With r²SCAN-D4/SMD//B3LYP-D4 with no outer waters, we obtain for the aqueous conversion of [Pb(H2PO4)(H2O)4]⁺ (roughly square pyramidal, singlet, ligand bound by 1 phosphoryl O, protonated at phosphoryl O ×2) to [Pb(H2PO4)(H2O)3]⁺ (seesaw, singlet, ligand bound by 1 phosphoryl O, protonated at phosphoryl O ×2) (balanced by liquid water; ligand, in any protonation state: phosphate) (remark: not checked against measurements) a standard Gibbs energy change at 25 °C of -2.7 kJ/mol. Calculations on the aqueous conversion of [Y(C5H7O2)(H2O)6]²⁺ (dodecahedral, singlet, ligand bound by 2 carbonyl O) to [Y(C5H7O2)(H2O)7]²⁺ (tricapped trigonal prismatic, singlet, ligand bound by 2 carbonyl O) (balanced by liquid water; ligand, in any protonation state: acetylacetonate) with r²SCAN-D4/SMD//B3LYP-D4 with no outer waters (remark: not checked against measurements) yield a standard Gibbs energy change at 25 °C of 11.5 kJ/mol.